Computed values

Within r²SCAN, PbZr(AsO4)2 [C2/m] is found to have a ΔHf of -1.98 eV atom⁻¹.

Within r2SCAN+rVV10, CsSn2SbS4 [R-3m] is found to have a ΔHf of -0.61 eV atom⁻¹.

Within r2SCAN+rVV10, CsIn2As2 [I4/mmm] is found to have a ΔHf of -0.44 eV atom⁻¹.

Within r²SCAN, rhombohedral NaTlO [R3m] is found to have a ΔHf of -1.06 eV atom⁻¹.

KMg(SO4)F [P63] was studied in r²SCAN, where its ΔHf equals -2.29 eV atom⁻¹.

orthorhombic RhPtSn [Pnma] was studied in r²SCAN, where its ΔHf equals -0.40 eV atom⁻¹.

Within r²SCAN, orthorhombic BaSrMoO5 [Pna2_1] is found to have a ΔHf of -2.83 eV atom⁻¹.

Within r²SCAN, hexagonal Ta3WS8 [P6_3/mmc] is found to have a ΔHf of -1.11 eV atom⁻¹.

Within r2SCAN+rVV10, CsHgScSe3 [Cmcm] is found to have a ΔHf of -1.32 eV atom⁻¹.

Within rev-vdW-DF2, NH4GeI3 [R3m] is found to have a ΔHf of -0.36 eV atom⁻¹.

rhombohedral KPb2BiTe [R3m] was studied in r2SCAN+rVV10, where its ΔHf equals -0.43 eV atom⁻¹.

BaNi2Sn [P63/mmc] was studied in r²SCAN, where its ΔHf equals -0.30 eV atom⁻¹.

Within r²SCAN, rhombohedral Li2MnWO6 [R-3] is found to have a ΔHf of -2.24 eV atom⁻¹.

Within PBEsol, anatase-type iridium dioxide is found to have a ΔHf of -0.58 eV atom⁻¹. In experiments on IrO2 (tetragonal, P42/mnm), the formation enthalpy is -242 kJ/mol.

rhombohedral MgSc2Te4 [R-3m] was studied in r2SCAN+rVV10, where its ΔHf equals -1.27 eV atom⁻¹.

Within r2SCAN+rVV10, rhombohedral magnesium gallium selenide [R-3m] is found to have a ΔHf of -0.91 eV atom⁻¹.

ZrTi3Hg5 [I4mm] was studied in r2SCAN+rVV10, where its ΔHf equals -0.16 eV atom⁻¹.

Within r²SCAN, HgBr2 [R-3m] is found to have a ΔHf of -0.54 eV atom⁻¹. As measured, HgBr2 (Cmc21) has a formation enthalpy of -40.8 kcal/mol (single crystal, 298 K).

orthorhombic cesium thorate [Cmc2_1] was studied in r²SCAN, where its ΔHf equals -2.65 eV atom⁻¹.

Within r²SCAN, tetragonal Ba2RhGe [P4/nmm] is found to have a ΔHf of -0.57 eV atom⁻¹.

LaBrCl [I4mm] was studied in r2SCAN+rVV10, where its ΔHf equals -2.28 eV atom⁻¹.

trirutile lithium hexafluorogermanate was studied in r²SCAN, where its ΔHf equals -2.97 eV atom⁻¹.

triclinic CsBrCl4 [P-1] was studied in r2SCAN+rVV10, where its ΔHf equals -0.95 eV atom⁻¹.

Within r2SCAN+rVV10, BaIrB [P4/nmm] is found to have a ΔHf of -0.47 eV atom⁻¹.

Within r²SCAN, cubic cesium fluorosilicate [Fm-3m] is found to have a ΔHf of -3.43 eV atom⁻¹. As measured, it has a formation enthalpy of -2801 kJ/mol (298 K).

Within r2SCAN+rVV10, trigonal CaAs2O6 [P-31m] is found to have a ΔHf of -2.00 eV atom⁻¹.

Within r2SCAN+rVV10, rhombohedral CaAgI3 [R-3c] is found to have a ΔHf of -1.16 eV atom⁻¹.

Within HSE06, zinc aluminate spinel is found to have a ΔHf of -2.76 eV atom⁻¹. Measurements on ZnAl2O4 (Fd-3m) find a formation enthalpy of -2067 kJ/mol (cubic).

Within r²SCAN, MgPtF6 [R-3] is found to have a ΔHf of -2.42 eV atom⁻¹.

rhombohedral RhIrS3 [R-3] was studied in r²SCAN, where its ΔHf equals -0.57 eV atom⁻¹.

elpasolite-type K2LiFeF6 [Fm-3m] was studied in r2SCAN+U, where its ΔHf equals -3.00 eV atom⁻¹.

Within r2SCAN+rVV10, Rb4Au3Br [Im-3m] is found to have a ΔHf of -0.67 eV atom⁻¹.